DFT results

With optB88-vdW, we obtain for BaPbS2O6 (P2_1/m) (remark: doubtful: it includes the strain energy of another functional's geometry) an excess enthalpy over a mechanical mixture of Pnma PbSO3 and Pnma BaSO3 of 4.960 meV per atom.